DFT results

[DFT-HSE06] Ge₂Sc₂Se₅ (P3̄m1, No. 164), sheet, 1 layer: CBM depth below vacuum = 4.71 eV
[DFT-PBEsol] TaWMoN3 (R3), Nb substituting for W, under +0.75% of biaxial strain in the (0001) plane, 1 in 4 (remark: doubtful: it includes the strain energy of another functional's geometry): ΔE_sub = -2.26 eV
[SevenNet-l3i5 (machine-learned potential)] (010) HfO₄Sn surface (P2₁/c, No. 14), 4.8 Å film: surface formation energy = 1.20 J/m^2
[r²SCAN+D3(BJ)] S₃Se₃Sn₂Ti (P3m1, No. 156), Ga-on-Sn substitution (site 2 of 2), 1 in 8 (remark: doubtful: it includes the strain energy of another functional's geometry): ΔE_sub = 0.45 eV